DFT results

One CH4 molecule in amorphous TiSi2O6 (at one cell's bottleneck, in a ring of 4 Ti, 4 Si and 8 O atoms, centred 1.79 Å from the nearest atom of the undisturbed glass, closest contact H to O 2.20 Å, at the transition state) was studied in r2SCAN+rVV10 (remark: a learned potential made the glass; bonds of the glass change), where its overall charge on the molecule by Bader partitioning equals 0.00 e, its longest molecular bond length equals 1.086 Å, its maximum atomic displacement of the glass equals 1.03 Å and its energy cost of deforming the glass equals 1.27 eV. One CH4 molecule in GeS2 glass (single-cell bottleneck, center-to-nearest-atom distance 2.38 Å in the pristine glass, closest approach 2.37 Å between H and S, evaluated at the transition state) was studied in r2SCAN+rVV10 (remark: a learned potential made the glass; the top is approximate, as no saddle converged), where its overall charge on the molecule by Bader partitioning equals -0.02 e, its longest molecular bond length equals 1.091 Å, its maximum atomic displacement of the glass equals 0.69 Å and its energy cost of deforming the glass equals 0.49 eV.